{"compound": "half-Heusler AuMgSn", "system": "uniaxial strain ∥ [110]: +2.4%, transverse dimensions constant", "method": "PET-OMAD-S (machine-learned potential)", "strain energy per atom [meV atom⁻¹]": 4.292, "uniaxial stress (tension positive) [GPa]": 2.571}